First-principles data

| crystal | system | functional | remark | Fermi contact hyperfine coupling a<sub>iso</sub> of ¹⁷O [MHz] | ¹⁷O anisotropic HFCC A<sub>aniso</sub> (A∥ = A<sub>iso</sub> + 2A_aniso) [MHz] |
|---|---|---|---|---|---|
| ferroelectric orthorhombic HfO<sub>2</sub> | nitrogen replacing oxygen next to titanium replacing hafnium (N<sub>O</sub>–Ti<sub>Hf</sub>), charge 0, spin 1/2, on the O site with 3 Hf at a mean 2.10 Å, about C1 symmetry, nucleus: O with 3 Hf at 2.11 to 2.21 Å and 1 Ti at 2.28 Å, 2.68 Å from the atom with the most spin | r2SCAN on HSE06 geometries | this charge is never the stable one; the electron may be partly the host's own; in a test radical the isotropic part was over 25% off the all-electron value | -20.0 | -6.51 |